r²SCAN gives a neutral C interstitial defect (C$_{i}$) in intermetallic ScAg$_{3}$Al$_{2}$ (space group P6$_{3}$/mmc) (36-atom cell) a density of states within about 0.4 eV of the Fermi level of 0.356 states/eV per atom.
PBEsol predicts that a neutral Y vacancy (site 1 of 2) in Y2InAlN4 (space group Pm) (32-atom cell) has a mean outward shift of the defect site's first shell of neighbours of 0.007 Å and a largest shift of a host atom of 0.259 Å.
r²SCAN gives SrMgIn2Al (space group I-4m2) a lattice constant a of 4.599 Å and a lattice constant c of 12.42 Å.
HSE12 predicts that the (10-10) surface of scandium hafnium boride (Sc$_{2}$HfB$_{6}$) (space group P6/mmm) (4.7 Å film) (remark: doubtful: it includes the strain energy of another functional's geometry) has a surface energy of 3.27 J/m².
HSE06 gives a substitutional P impurity at the Sb site (PSb) (next to 2 Al and 2 Ga) in Ga$_{5}$AlAs$_{4}$Sb$_{2}$ (space group Pmm2) (12.5% P) a computed widest gap near the Fermi level of 1.036 eV and a computed gap between filled and empty levels of 1.036 eV.
HSE06 predicts that a neutral Li vacancy (VLi) (site 1 of 4) in lithium copper chloride (Li$_{4}$CuCl$_{5}$) (space group R3m) (40-atom cell, from the pure elements) (remark: doubtful: it includes the strain energy of another functional's geometry) has a formation energy of 4.65 eV.
PBEsol predicts that intermetallic Ni$_{6}$Cu$_{4}$AlGa (space group C2/m) (remark: doubtful: the cell and its end members may not have kept one structure) has an energy of mixing from Ni3Cu2Ga and Ni3Cu2Al in the P-3m1 structure of -0.172 meV/atom.
optB86b-vdW gives Nb2Cr3Co (space group R-3m) a density of states within about 0.4 eV of the Fermi level of 1.377 states/eV per atom.
HSE06 predicts that intermetallic WCo$_{3}$Al$_{2}$ (space group P4/mmm) has a density of states within about 0.2 eV of the Fermi level of 0.170 states/eV per atom.
MACE-MPA-0 (machine-learned potential) gives a substitutional Ga impurity at the Cu site (GaCu) (site 1 of 2) in kesterite-type Cu$_{2}$ZnSnS$_{4}$ (1 in 10) a substitution energy of 0.09 eV.
PET-MAD-S 1.6 (machine-learned potential) gives intermetallic Ag$_{4}$CuIn (space group Amm2) a bulk modulus of 84 GPa.
rev-vdW-DF2 gives PtSeS (space group P3m1) a volume of 19.2 Å³ per atom.